When a-Ta0.93Lu0.07O2.43 is calculated with r2SCAN+rVV10 (remark: a learned potential made the glass; this method failed its lab check; its conductivities tend to be low), the κ_AF(100 K) is 0.354 W/mK, the κ_AF(150 K) is 0.473 W/mK, the κ_AF(200 K) is 0.559 W/mK, the κ_AF(250 K) is 0.623 W/mK, the κ_AF(400 K) is 0.732 W/mK and the κ_AF(500 K) is 0.769 W/mK. We ran a learned potential on a-La0.51Si0.34Al0.09Sc0.06O1.67 and found that its mass density is 4.749 g/cm³, its number density is 68.041 atoms/nm³ and its coordination number averaged over all cations is 5.800. When a-Hf0.62Ta0.22Si0.16O2.11 is calculated with r2SCAN+rVV10 (remark: a learned potential made the glass; this method failed its lab check; its conductivities tend to be low), the κ_AF(100 K) is 0.368 W/mK, the κ_AF(150 K) is 0.501 W/mK, the κ_AF(200 K) is 0.601 W/mK, the κ_AF(250 K) is 0.676 W/mK, the κ_AF(400 K) is 0.805 W/mK and the κ_AF(500 K) is 0.848 W/mK. We ran r2SCAN+rVV10 on a-Sn0.29Al0.25In0.24Ga0.22O1.645 (remark: a learned potential made the glass) and found that its harmonic vibrational heat capacity per unit mass at 100 K is 0.171 J g⁻¹ K⁻¹, its harmonic vibrational heat capacity per unit mass at 150 K is 0.263 J g⁻¹ K⁻¹, its harmonic vibrational heat capacity per unit mass at 200 K is 0.338 J g⁻¹ K⁻¹, its harmonic vibrational heat capacity per unit mass at 250 K is 0.395 J g⁻¹ K⁻¹, its harmonic vibrational heat capacity per unit mass at 300 K is 0.437 J g⁻¹ K⁻¹ and its harmonic vibrational heat capacity per unit mass at 400 K is 0.493 J g⁻¹ K⁻¹. When amorphous zirconium hafnium oxynitride (Hf/(Zr+Hf) = 0.42, N/(N+O) = 0.3) is calculated with r2SCAN+rVV10 (remark: a learned potential made the glass), the optical dielectric constant is 5.69 and the static relative permittivity is 26.0. When amorphous Sb40Ge14Se46 is calculated with r2SCAN+rVV10 (remark: a learned potential made the glass), the mass density is 5.204 g/cm³, the Young's modulus is 23.600 GPa, the mean coordination is 2.753, the average distance between bonded atoms is 2.633 Å and the formation energy is -0.106 eV atom⁻¹. When a-Hf0.78Si0.22O2 is calculated with r2SCAN+rVV10 (remark: a learned potential made the glass; this method failed its lab check; its conductivities tend to be low), the κ_AF(600 K) is 0.834 W/mK. When a-Si0.17Te0.149Se0.681 is calculated with r2SCAN+D3 (remark: a learned potential made the glass), the formation energy is -0.169 eV atom⁻¹.